Calculated properties

Formula	Case	Theory	Remark	Adsorption energy E_ads (negative = exothermic) [eV]
SiMe2(NMe2)2 adsorbed on amorphous SiO2 with 4.1 OH per nm²	coverage 0.69 × 10¹⁴ cm⁻², molecular state	ωB97M-V//r2SCAN+rVV10	the same calculation in r2SCAN+rVV10 missed its lab check; one small patch, and a learned potential made the glass; the surface is metastable, as it has a lower form	-1.22